Computed values

Q: What does HSE12s give for the V<sub>Al</sub><sup>×</sup> defect in monoclinic Pd<sub>3</sub>Au<sub>2</sub>Al (C2/m) (36-atom cell)?
A: The DOS near E<sub>F</sub> (about ±0.4 eV) is 0.212 states/eV per atom.

Task: estimate the r²SCAN+rVV10 result for the Zn<sub>Cu</sub> defect in chalcopyrite CuGaSe<sub>2</sub> (1 in 10) (remark: doubtful: it includes the strain energy of another functional's geometry).
Answer: energy of substitution 0.60 eV